Computed values

| Formula | Symmetry | Functional | Computed smallest direct band-gap energy Eg,dir [eV] |
|---|---|---|---|
| K2CdCl4 | Cmmm | r²SCAN+rVV10 | 4.55 |
| K2SnBr6 | P21 | DFT-PBEsol | 1.76 |